Computed values

Calculations on an O2 molecule at an interstitial site in amorphous InGaZnO with an In:Ga:Zn ratio of 2:3:1 with DD-PBE0 (remark: a learned potential made the glass; not checked against measurements, and a related check on crystals missed) yield a standard deviation over sites beside voids of the transition level (0/-2) of 0.15 eV, a standard deviation over sites beside voids of the transition level (0/-1) of 0.23 eV and a standard deviation over sites beside voids of the transition level (-1/-2) of 0.26 eV.
With HSE06 (relaxed in HSE06), we obtain for molecular O2 at an interstitial site in a-InGaZnO4 with a reduced density of 5.24 g/cm³ (remark: a learned potential made the glass; not checked against measurements, and a related check on crystals missed) a standard deviation over sites beside voids of the transition level (0/-2) of 0.18 eV.
With HISS, we obtain for an O2 molecule at an interstitial site in amorphous InGaZnO with an In:Ga:Zn ratio of 4:2:3 (remark: a learned potential made the glass; not checked against measurements, and a related check on crystals missed) a standard deviation over sites beside voids of the transition level (-1/-2) of 0.34 eV, a standard deviation over sites beside voids of the transition level (0/-2) of 0.30 eV and a standard deviation over sites beside voids of the transition level (0/-1) of 0.26 eV.
With HSE06 (relaxed in HSE06), we obtain for amorphous In-Zn-O (In:Zn = 1:1) containing one interstitial O2 molecule (remark: a learned potential made the glass; not checked against measurements, and a related check on crystals missed; the sites that gave a value needn't be typical) a standard deviation over sites beside voids of the transition level (0/-1) of 0.34 eV.
Calculations on an O2 molecule at an interstitial site in amorphous InGaZnO with an In:Ga:Zn ratio of 1:1:4 with r²SCAN (remark: a learned potential made the glass; not checked against measurements, and a related check on crystals missed) yield a standard deviation over sites beside voids of the transition level (0/-2) of 0.13 eV, a standard deviation over sites beside voids of the transition level (0/-1) of 0.14 eV and a standard deviation over sites beside voids of the transition level (-1/-2) of 0.19 eV.